Task: estimate the r2SCAN+rVV10 shifted to the HSE06 gap result for monoclinic GeSiS3 in P21/c, #14.
Answer: real part of the refractive index at 589 nm with the electric field 35° off the a axis 2.52, n_b(589 nm) 2.65 and n at 589 nm along the indicatrix axis 18° from the crystallographic c axis 2.72

Task: estimate the r2SCAN+rVV10 shifted to the HSE06 gap result for triclinic C11H21AlO6 in P-1, #2.
Answer: n at 589 nm along the indicatrix axis 42° from the crystallographic c axis 1.52, real part of the refractive index at 589 nm with the electric field 37° off the a axis 1.56 and refractive index at 589 nm for light polarized at 37° to b 1.57

Q: What does r2SCAN shifted to the HSE06 gap give for K2PuSi2O6 in R-3m?
A: The refractive index perpendicular to the c axis at 589 nm is 1.90 and the RI at 589 nm (along c) is 1.92.

Task: estimate the r2SCAN+rVV10 shifted to the HSE06 gap result for orthorhombic K4OBrCl in Cmcm, #63.
Answer: n (E ∥ a, λ = 589 nm) 1.63, n_b(589 nm) 1.64 and RI at 589 nm (along c) 1.63

Q: What does r2SCAN shifted to the HSE06 gap give for monoclinic LiTl3Te2S6 in C2/m, #12?
A: The real part of the refractive index at 589 nm with the electric field 43° off the a axis is 4.81, the n_b(589 nm) is 5.13 and the n at 589 nm along the indicatrix axis 27° from the crystallographic c axis is 5.33.

Task: estimate the r2SCAN shifted to the HSE06 gap result for monoclinic BaLu2Si3O10 in P21/m, #11.
Answer: n_b(589 nm) 1.74, n at 589 nm along the indicatrix axis 44° from the crystallographic c axis 1.75 and real part of the refractive index at 589 nm with the electric field 27° off the a axis 1.76

Q: What does r2SCAN+rVV10 shifted to the HSE06 gap give for tetragonal Cs4OI2 in I4/mmm, #139?
A: The refractive index perpendicular to the c axis at 589 nm is 1.76 and the RI at 589 nm (along c) is 1.82.

Q: What does r2SCAN+rVV10 shifted to the HSE06 gap give for orthorhombic BaGdAgS3 in Cmcm, #63?
A: The n (E ∥ a, λ = 589 nm) is 2.62, the n_b(589 nm) is 2.54 and the RI at 589 nm (along c) is 2.60.

Q: What does r2SCAN shifted to the HSE06 gap give for BaNdSn2S6 in Pmc21?
A: The n (E ∥ a, λ = 589 nm) is 2.96, the n_b(589 nm) is 2.97 and the RI at 589 nm (along c) is 2.98.

Task: estimate the r2SCAN+rVV10 shifted to the HSE06 gap result for IrBr3 in P-31m.
Answer: refractive index perpendicular to the c axis at 589 nm 2.56 and RI at 589 nm (along c) 2.31

Task: estimate the r2SCAN+U shifted to the HSE06 gap result for monoclinic ferrous fluoride in C2/m, #12.
Answer: refractive index approximately perpendicular to (001) at a wavelength of 589 nm 1.53, n_b(589 nm) 1.55 and real part of the refractive index at 589 nm with the electric field 6° off the a axis 1.55
Experimentally, FeF2 (tetragonal, P42/mnm) has a refractive index of 1.514 (single crystal, at 589 nm, in the basal plane, 298 K).

Q: What does r2SCAN+U shifted to the HSE06 gap give for Rb2BiCo3F12 in C2/m?
A: The real part of the refractive index at 589 nm with the electric field 19° off the a axis is 1.56, the n_b(589 nm) is 1.76 and the n at 589 nm along the indicatrix axis 53° from the crystallographic c axis is 1.79.

Task: estimate the r2SCAN+rVV10 shifted to the HSE06 gap result for orthorhombic Sr(H2S)(SH)2 in Pmc21, #26.
Answer: n (E ∥ a, λ = 589 nm) 1.95, n_b(589 nm) 2.03 and RI at 589 nm (along c) 1.88

Task: estimate the r2SCAN shifted to the HSE06 gap result for tetragonal LiHgPO4 in I-4, #82.
Answer: refractive index perpendicular to the c axis at 589 nm 1.77 and RI at 589 nm (along c) 1.74

Q: What does r2SCAN+rVV10 shifted to the HSE06 gap give for rhombohedral Cd3In2Se3S3 in R3, #146?
A: The refractive index perpendicular to the c axis at 589 nm is 2.59 and the RI at 589 nm (along c) is 2.76.

Q: What does r2SCAN+U shifted to the HSE06 gap give for tetragonal SrCd2MnF8 in I-4, #82?
A: The refractive index perpendicular to the c axis at 589 nm is 1.55 and the RI at 589 nm (along c) is 1.56.

Task: estimate the r2SCAN+U shifted to the HSE06 gap result for monoclinic SrFe3(P2O7)2 in P21/c, #14.
Answer: n_b(589 nm) 1.71, RI at 589 nm (almost normal to the bc plane) 1.72 and n at 589 nm along the indicatrix axis 8° from the crystallographic c axis 1.73

Q: What does r2SCAN shifted to the HSE06 gap give for hexagonal BaSnGe3O9 in P-6c2, #188?
A: The refractive index perpendicular to the c axis at 589 nm is 1.73 and the RI at 589 nm (along c) is 1.72.

Q: What does r2SCAN shifted to the HSE06 gap give for orthorhombic Tl2AgF7 in Cmmm, #65?
A: The n (E ∥ a, λ = 589 nm) is 1.68, the n_b(589 nm) is 1.69 and the RI at 589 nm (along c) is 1.65.

Task: estimate the r2SCAN shifted to the HSE06 gap result for tetragonal BaNd2In2O7 in P42/mnm, #136.
Answer: refractive index perpendicular to the c axis at 589 nm 2.04 and RI at 589 nm (along c) 2.06

Task: estimate the r2SCAN shifted to the HSE06 gap result for tetragonal Sr11(CN2)2N6 in P42/mnm, #136.
Answer: refractive index perpendicular to the c axis at 589 nm 2.76 and RI at 589 nm (along c) 2.48

Q: What does r2SCAN+rVV10 shifted to the HSE06 gap give for monoclinic Am(NO3)(SO4)·3H2O in P21/m, #11?
A: The real part of the refractive index at 589 nm with the electric field 24° off the a axis is 1.55, the n_b(589 nm) is 1.65 and the n at 589 nm along the indicatrix axis 20° from the crystallographic c axis is 1.68.

Q: What does r2SCAN+rVV10 shifted to the HSE06 gap give for Li3Ba2US6 in C2/m?
A: The n at 589 nm along the indicatrix axis 45° from the crystallographic c axis is 2.27, the n_b(589 nm) is 2.30 and the real part of the refractive index at 589 nm with the electric field 24° off the a axis is 2.30.

Task: estimate the r2SCAN shifted to the HSE06 gap result for orthorhombic Ca2VN3 in Cmc21, #36.
Answer: n (E ∥ a, λ = 589 nm) 2.61, n_b(589 nm) 2.54 and RI at 589 nm (along c) 2.48